Simulation summary

| formula | system | functional | ∫(ρ↑ − ρ↓) dV over the atom's Voronoi cell [electrons] | spin-up minus spin-down s occupation in the atom's PAW sphere [electrons] | N_p↑ − N_p↓ in the atom's PAW sphere [electrons] | integrated d spin density inside the atomic PAW sphere [electrons] |
|---|---|---|---|---|---|---|
| Si | gold–nitrogen defect pair (Au_Si–N_Si), charge +1, spin 1/2, about C1 symmetry, nucleus: Si with 3 Si at 2.32 to 2.37 Å and 1 Au at 2.42 Å, 4.07 Å from the atom with the most spin | HSE06 hybrid DFT | 0.172 | 0.007 | 0.066 | 0.002 |